Within DFT-PBEsol, FePd2Ni (space group P2/m, no. 10) (under 4 GPa) is found to have a magnetic moment of 1.09 μB/atom.
NdBiSbO4I (space group I4/mmm) was studied in DFT-PBEsol, where its magnetic moment equals 0.37 μB/atom.
WMnFeZn (space group F-43m, no. 216) was studied in DFT (r2SCAN), where its magnetic moment equals 1.26 μB/atom.
Mn2CoS2O4 (space group Cm, no. 8) (+1.6% strain along the [010] axis, no transverse cell relaxation) was studied in r2SCAN+rVV10, where its magnetic moment equals 0.74 μB/atom.
Within DFT-PBEsol, SmAgPb (space group P6_3mc, no. 186) (+0.75% [1-100]/[0001] shear strain) is found to have a magnetic moment of 1.91 μB/atom.
Within DFT-PBEsol, AlMn (space group P4/mmm) (-1.2% biaxial strain in the (001) plane) (remark: not the ground state) is found to have a magnetic moment of 0.00 μB/atom.
NiAg (space group Pmma, no. 51) was studied in r2SCAN+SOC, where its magnetic moment equals 0.26 μB/atom.
CoGeO3 (space group R32, no. 155) was studied in r2SCAN+rVV10, where its magnetic moment equals 0.60 μB/atom.
Within DFT (LDA), Ba2FeTaO6 (space group P4/mmm, no. 123) (remark: not the ground state) is found to have a magnetic moment of 0.39 μB/atom.
Mn3Cr5Fe3Si5 (space group R3m, no. 160) ((0001) in-plane biaxial strain of -1.5%) was studied in DFT-PBEsol (remark: doubtful), where its magnetic moment equals 0.03 μB/atom.
Mn3PO7 (space group R3m, no. 160) was studied in DFT (r2SCAN), where its magnetic moment equals 1.09 μB/atom.
CrRuP (space group Pnma, no. 62) was studied in BLYP, where its magnetic moment equals 0.00 μB/atom.
MnRh2Al (space group P4/mmm, no. 123) was studied in hybrid DFT (HSE06), where its magnetic moment equals 1.21 μB/atom.
Within hybrid DFT (HSE06), Rb3CrTe4 (space group I-43m) (-1% biaxial strain in the (001) plane) is found to have a magnetic moment of 0.12 μB/atom.
Within DFT (LDA), BaSrLaFeO6 (space group F-43m, no. 216) (remark: not the ground state) is found to have a magnetic moment of 0.30 μB/atom.
MnGaSn (space group I4/mmm, no. 139) (AFM, alternating (001) planes) was studied in DFT (r2SCAN), where its magnetic moment equals 0.00 μB/atom.